{"compound": "H_i in a supercell of m-HfO2(010) between TiN(001) electrode slabs with an added 7.5 O per nm²", "system": "at a depth of 3.9 Å into the electrode from interface 2, 9.4×10¹³ cm⁻²", "method": "DFT (PBEsol)", "remark": "one site in one model; only metastable here; its own relaxation would lower it; not checked against measurements", "formation energy at the electrode's Fermi level (against H2 molecules) [eV]": 1.78}
{"compound": "Ti on Hf's site in a stack of monoclinic HfO2(010) between Mo(110) electrodes", "system": "2.6 Å from the electrode's outer plane at interface 1, at a site bonded to 1 Mo + 5 O, 9.4×10¹³ per cm²", "method": "LAK", "remark": "one site in one model; not checked against measurements", "formation energy at the electrode's Fermi level (against hcp Ti and hcp Hf) [eV]": 0.69}